Calculated properties

H_i in zincblende gallium antimonide (defect charge +1, carrier-phonon scattering not included) was studied in PBEsol (partly with r²SCAN force constants) + T-matrix and Boltzmann transport (remark: the same calculation in r2SCAN missed its lab check on dopants that give free carriers; the defect's scattering is probably a little low; the host's gap nearly or wholly closes in this functional; rough, as an atom is too loosely held to be harmonic), where its κ_L at 300 K with 1 × 10¹⁷ defects/cm³ equals 29.9 W/mK, its lattice thermal conductivity (LTC) with 1 × 10^18 defects/cm^3 at T = 300 K equals 29.5 W/mK, its phonon thermal conductivity at 300 K and a defect density of 1 × 10¹⁹ cm⁻³ equals 26.4 W/mK, its lattice thermal conductivity (LTC) with 1 × 10^20 defects/cm^3 at T = 300 K equals 17.7 W/mK and its lattice thermal conductivity (LTC) with 1 × 10^21 defects/cm^3 at T = 300 K equals 8.56 W/mK. Within r²SCAN + T-matrix and Boltzmann transport, Al on C's site in 4H-SiC (space group P63mc) (4H polytype, hexagonal (h) C site, charge +4, 1 unpaired electron, Al relaxed off the site, like an interstitial beside a vacancy, no free-carrier scattering, 1e20 defects/cm³) (remark: this method missed its lab check on dopants that give free carriers; the defect's scattering is probably a little low; leaves out scattering by the defect's spin or reorientation; rough, as its electronic state depends on the k-points) is found to have a phonon thermal conductivity normal to the c-axis at 300 K of 132 W/mK and a phonon thermal conductivity parallel to the c-axis at T = 300 K of 118 W/mK.